| crystal | symmetry | system | functional | remark | length of the most stretched Al–O bond at 21% shear strain [Å] | length of the most stretched Al–O bond at 22.8% shear strain [Å] | length of the most stretched Al–O bond at 24.5% shear strain [Å] |
|---|---|---|---|---|---|---|---|
| Al<sub>2</sub>O<sub>3</sub> (aluminum(III) oxide) | R-3c | corundum phase, relaxed shear deformation on the (0001) plane in the [-1100] direction | DFT-r2SCAN | past the first instability in r2SCAN | 2.377 | 2.437 | 2.504 |